DFT results

We ran the study of doping limits (r2SCAN, against HSE06's band edges) on tetragonal silver indium selenide and found that its p-type doping limit above the valence-band top is -0.06 eV, its n-type doping limit below the conduction-band bottom is -0.29 eV and its higher doping limit is -0.06 eV.
We ran the study of doping limits (r2SCAN, against HSE06's band edges) on Ba2PrTaO6 in R-3 and found that its p-type doping limit above the valence-band top is 1.22 eV and its n-type doping limit below the conduction-band bottom is 0.16 eV.
When HgCd4Te5 in I-4 is calculated with the study of doping limits (r2SCAN+rVV10, against HSE06's band edges), the p-type doping limit above the valence-band top is -0.24 eV and the n-type doping limit below the conduction-band bottom is -0.057 eV.
When ZnInAlS4 in P2_1/m is calculated with the study of doping limits (r2SCAN+rVV10, against HSE06's band edges), the p-type doping limit above the valence-band top is 1.34 eV, the n-type doping limit below the conduction-band bottom is 0.72 eV and the lower doping limit is 0.72 eV.
When BiCd2O2(AsO4) in Cmc2_1 is calculated with the study of doping limits (r2SCAN, against HSE06's band edges), the p-type doping limit above the valence-band top is 1.28 eV.
When Ag2SnTe2S in Cc is calculated with the study of doping limits (r2SCAN, against HSE06's band edges), the p-type doping limit above the valence-band top is -0.03 eV.
When wurtzite-derived Zn2PN3 is calculated with the study of doping limits (r2SCAN, against HSE06's band edges), the p-type doping limit above the valence-band top is 0.46 eV and the n-type doping limit below the conduction-band bottom is 0.73 eV.
When ScNb2O6 in P21/c is calculated with the study of doping limits (r2SCAN, against HSE06's band edges), the p-type doping limit above the valence-band top is 1.09 eV.
We ran the study of doping limits (r2SCAN+rVV10, against HSE06's band edges) on Al2Se2S in Cc and found that its p-type doping limit above the valence-band top is 0.50 eV and its n-type doping limit below the conduction-band bottom is 0.58 eV.
We ran the study of doping limits (r2SCAN+rVV10, against HSE06's band edges) on MgHg2ZnSe4 in I-4 and found that its p-type doping limit above the valence-band top is 0.09 eV, its n-type doping limit below the conduction-band bottom is -0.24 eV and its higher doping limit is 0.09 eV.
We ran the study of doping limits (r2SCAN+rVV10, against HSE06's band edges) on AlSiCN in Pmn2_1 and found that its p-type doping limit above the valence-band top is 0.62 eV and its n-type doping limit below the conduction-band bottom is 0.41 eV.
We ran the study of doping limits (r2SCAN, against HSE06's band edges) on Bi2CdO4 in I41/amd and found that its p-type doping limit above the valence-band top is 1.74 eV and its n-type doping limit below the conduction-band bottom is 1.04 eV.
We ran the study of doping limits (r2SCAN+rVV10, against HSE06's band edges) on Cd3BeTe4 in I-42m and found that its p-type doping limit above the valence-band top is -0.44 eV, its n-type doping limit below the conduction-band bottom is 0.31 eV and its higher doping limit is 0.31 eV.
When Tl2SnSe5 in I4/mcm is calculated with the study of doping limits (r2SCAN+rVV10, against HSE06's band edges), the p-type doping limit above the valence-band top is -0.34 eV.
When beta-tin selenide is calculated with the study of doping limits (r2SCAN+rVV10, against HSE06's band edges), the p-type doping limit above the valence-band top is -0.54 eV.
We ran the study of doping limits (r2SCAN+rVV10, against HSE06's band edges) on orthorhombic beryllium silicon nitride in Pna2_1 and found that its p-type doping limit above the valence-band top is 1.57 eV and its n-type doping limit below the conduction-band bottom is 1.70 eV.